Task: estimate the r²SCAN result for Y₃Au₂In in P4/mmm.
Answer: Y–Au nearest-neighbor distance 3.08 Å and Y–In nearest-neighbor distance 3.26 Å

Task: estimate the r²SCAN result for Ta₈Pt in I4/mmm.
Answer: NN Ta–Ta separation 2.83 Å and Ta–Pt nearest-neighbor distance 2.84 Å

Task: estimate the r2SCAN+rVV10 result for half-Heusler GdPtBi.
Answer: Gd–Pt nearest-neighbor distance 2.91 Å and Pt–Bi nearest-neighbor distance 2.91 Å

Q: What does r2SCAN+rVV10 give for LiTlHg₂Br₆ in C2/c?
A: The Li–Br nearest-neighbor distance is 2.48 Å, the Hg–Br nearest-neighbor distance is 2.61 Å and the Tl–Br nearest-neighbor distance is 3.20 Å.

Task: estimate the r²SCAN result for Ba₂Pt₅Si₄ in C2/m.
Answer: Pt–Si nearest-neighbor distance 2.35 Å and Ba–Si nearest-neighbor distance 3.27 Å

Task: estimate the r²SCAN result for Y₆PtZn₅ in Cmmm.
Answer: Y–Zn nearest-neighbor distance 3.01 Å and Y–Pt nearest-neighbor distance 3.02 Å

Q: What does r²SCAN give for RbHIF₇ in P1̄?
A: The H–F nearest-neighbor distance is 1.00 Å, the I–F nearest-neighbor distance is 1.87 Å and the Rb–F nearest-neighbor distance is 2.80 Å.

Q: What does r²SCAN give for SmMn₄Al₈ in I4/mmm?
A: The NN Mn–Mn separation is 2.55 Å, the Mn–Al nearest-neighbor distance is 2.59 Å and the Sm–Al nearest-neighbor distance is 3.07 Å.

Q: What does r²SCAN give for Cd₂RhF₈ in C2/m?
A: The Rh–F nearest-neighbor distance is 1.87 Å and the Cd–F nearest-neighbor distance is 2.20 Å.

Task: estimate the r²SCAN result for Zr3Fe2Pd in P4/mmm.
Answer: Zr–Fe nearest-neighbor distance 2.74 Å and Zr–Pd nearest-neighbor distance 2.90 Å

Q: What does r²SCAN give for Ti₃NbSn₂N₂ in P3m1?
A: The Ti–N nearest-neighbor distance is 2.07 Å, the Nb–N nearest-neighbor distance is 2.21 Å and the Ti–Sn nearest-neighbor distance is 2.94 Å.

Task: estimate the r2SCAN+rVV10 result for Na5NpSe6 in C2/m.
Answer: Np–Se nearest-neighbor distance 2.68 Å and Na–Se nearest-neighbor distance 2.90 Å

Task: estimate the r²SCAN result for ordered LaGa₀.₅Al₁.₅ in Pmm2.
Answer: Ga–Al nearest-neighbor distance 2.52 Å, NN Al–Al separation 2.56 Å, La–Al nearest-neighbor distance 3.36 Å and La–Ga nearest-neighbor distance 3.37 Å

Q: What does r2SCAN+rVV10 give for Cs₆SI₂Br₂ in C2/m?
A: The Cs–S nearest-neighbor distance is 3.32 Å, the Cs–Br nearest-neighbor distance is 3.57 Å and the Cs–I nearest-neighbor distance is 3.84 Å.

Task: estimate the r²SCAN result for BaZnGa2Si in Imm2.
Answer: Ga–Si nearest-neighbor distance 2.53 Å, Zn–Si nearest-neighbor distance 2.63 Å and Ba–Ga nearest-neighbor distance 3.45 Å

Q: What does r²SCAN give for AcPO in Cmcm?
A: The NN P–P separation is 2.29 Å and the Ac–O nearest-neighbor distance is 2.45 Å.